With HSE06 ΔSCF on r2SCAN+rVV10 geometries, we obtain for a surface N atom (bonded to 2 Si, and to Si of the adsorbate; 0.1 Å below the adsorbate-free surface's top heavy atom) beside the adsorbed product of the step SiMe3(NMe2) → SiMe3* + NMe2* on clean (0001) surface of β-Si<sub>3</sub>N<sub>4</sub> (0.67 nm⁻² coverage) (remark: its lab check passed, but had no case like this; the surface is metastable, as it has a lower form; the product may have lower forms) a binding energy E<sub>b</sub> of the nitrogen 1s level with respect to the vacuum level of the surface without adsorbates (calibrated to one measured line) of 403.09 eV and a binding energy offset of the nitrogen 1s photoemission peak from the substrate's own peak of 0.43 eV.
Calculations on an N atom (in C6H20HfN3O3Zr; bonded to 2 C and Zr; one of 3 alike) of the adsorbed product of the step Hf-O-H* + Zr(NMe2)4 → Hf-O-Zr(NMe2)3* + HNMe2 (earlier: HfCl4 binds at O-H and loses Cl as HCl, then H2O replaces the grafted group's Cl with OH, releasing HCl (three times)) on hydroxylated α-cristobalite SiO<sub>2</sub>(101) (single silanols, 4.9 OH/nm²) (0.61 nm⁻² coverage) with PBEsol ΔSCF on r2SCAN+rVV10 geometries (remark: its lab check passed, but had no case like this; the product may have lower forms) yield a binding energy E<sub>b</sub> of the nitrogen 1s level with respect to the vacuum level of the surface without adsorbates (calibrated to one measured line) of 403.15 eV.